Simulation summary

Task: estimate the RPBE result for Cu at the symmetric [12̄10] tilt grain boundary with (101̄1) boundary plane in hcp Ru (one solute atom per 0.66 nm²) (remark: the same calculation in r2SCAN missed its lab check).
Answer: ΔE_seg for the most stable segregation site, bulk Ru substitutional reference (negative = attractive) -0.47 eV